DFT results

SiBCP (space group P3m1) by r²SCAN -> formation energy -0.3 eV per atom
Pd₂B (space group R3̄m, no. 166) by rev-vdW-DF2 -> formation energy -0.2 eV per atom
CuRe2O6 (space group Immm) by r²SCAN -> formation energy -1.5 eV per atom
CaGa₂O₄ (space group Pmmn, no. 59), no spin by r²SCAN -> formation energy -2.4 eV per atom
ScRh3C (space group Pm-3m) by SCAN -> formation energy -0.6 eV per atom
gamma-Y₂Si₂O₇ by r²SCAN -> formation energy -3.5 eV per atom
Zr₂TiIr₃BiSb₂ (space group I4̄m2, no. 119) by r²SCAN -> formation energy -0.9 eV per atom
Th₅Pb₃B (space group P6₃/mcm, no. 193) by r²SCAN -> formation energy -0.5 eV per atom
ScBeAs (space group P6̄m2, no. 187) by r2SCAN+rVV10 -> formation energy -0.9 eV per atom
La₂TaNbO₂N₄ (space group Pmn2₁, no. 31) by HSE -> formation energy -2.0 eV per atom
FeNi₂Zn (space group P4/mmm, no. 123) by r²SCAN -> formation energy -0.1 eV per atom
Ni4CoGeO8 (space group F-43m) by r2SCAN+U -> formation energy -1.4 eV per atom
cubic perovskite SrGeO₃ by r²SCAN -> formation energy -2.4 eV per atom
HfTiO (space group Cmmm, no. 65) by r²SCAN -> formation energy -1.8 eV per atom
ZnNi3O7 (space group R-3) by r²SCAN -> formation energy -1.0 eV per atom
Mo₃AlGe₅ (space group C2, no. 5) by r²SCAN -> formation energy -0.2 eV per atom
Li₃Mn₄Co₅Sb₄ (space group P4̄3m, no. 215) by r²SCAN -> formation energy -0.2 eV per atom
Na4PdAu3 (space group Im-3m) by r²SCAN -> formation energy -0.2 eV per atom
LiMg11HgAu5Al6O24 (space group P-1) by r2SCAN+rVV10 -> formation energy -2.5 eV per atom
LuTe3 (space group Cmcm) by r2SCAN+D4 -> formation energy -0.9 eV per atom
RhPtAl₂ (space group Fm3̄m, no. 225) by GGA-PBEsol -> formation energy -1.0 eV per atom
TiCuSn (space group P6₃mc, no. 186) by r2SCAN+rVV10 -> formation energy -0.3 eV per atom
Tl₂CuMgScTe₄ (space group R3m, no. 160) by r²SCAN -> formation energy -0.8 eV per atom
GeTe₃O₈ (space group Ia3̄, no. 206) by r²SCAN -> formation energy -1.2 eV per atom